{"formula": "ordered BeCdSe0.5Te1.5", "sg": "Fmm2, #42", "xc": "optPBE-vdW", "B0 [GPa]": 46}